According to DFT-PBEsol, Ir7Rh2 [P-31m, no. 162] has an incompressibility of 368 GPa. At the PET-MAD-S 1.6 (machine-learned potential) level, V3SnC2 [P63/mmc, no. 194] shows an incompressibility of 174 GPa. At the PET-MAD-S 1.6 (machine-learned potential) level, In2Ga3As4P [I-4m2] shows an incompressibility of 61 GPa. At the PET-OMat-S (machine-learned potential) level, AgMn2AlO4 [I-42m, no. 121] (remark: not the ground state) shows an incompressibility of 109 GPa. According to DFT-PBEsol, HfTiSi2O8 [I-4m2, no. 119] has an incompressibility of 231 GPa. According to PET-OMAD-S+D3(BJ) (machine-learned potential), In2Ga2AlP5 [Imm2, no. 44] has an incompressibility of 78 GPa. According to DFT-PBEsol, CdZn4S3Te2 [R3m, no. 160] has an incompressibility of 60 GPa. According to MACE-MPA-0 (machine-learned potential), YTiO [P4/nmm, no. 129] has an incompressibility of 115 GPa. According to DFT-PBEsol, Cu2IrGa [P4/mmm, no. 123] has an incompressibility of 206 GPa. According to DFT-PBEsol, WPd2 [Immm] has an incompressibility of 272 GPa. According to MACE-MPA-0 (machine-learned potential), LaW2Al4 [I4/mmm] has an incompressibility of 147 GPa. According to PET-OMAD-S (machine-learned potential), Li2SnSTe2 [P3m1] has an incompressibility of 38 GPa.